Calculated properties

Compound; Space group; Case; Functional; Result
KNaSn2Cl6; #146; -; GGA-PBEsol; "second-order elastic constant C13 10.12 GPa; second-order elastic constant C33 15.15 GPa; second-order elastic constant C44 5.01 GPa; Poisson's ratio (Hill) 0.395; polycrystalline longitudinal elastic wave velocity v_l 2.462 km/s; transverse elastic wave velocity in the polycrystal 1.024 km/s"
TiRu2NiAl2; #65; with the lattice vectors of TiRu2RhAl2; r²SCAN; minimum optical phonon frequency ω_min at the Γ point (imaginary modes negative) 152.7 cm^-1
Ti2SnSSe5; #156; -; HSE06+D3(BJ); formation energy per atom -1.01 eV atom⁻¹
ZnNiGaAl; P4mm; -; HSE; minimum optical phonon frequency ω_min at the Γ point (imaginary modes negative) 120.6 cm^-1
SrMg2O3; Immm; -; r²SCAN; calculated minimum direct band gap 4.093 eV
KMgPCl6; #149; (10-10)-plane biaxial strain: +2.4%; LDA; cell volume per atom 26.0 Å³ per atom
KNaRbIrH6; #216; -; B1WC; calculated energy band gap 4.87 eV
LuHfGe4; #6; -; mBEEF; cell volume per atom 18.3 Å³ per atom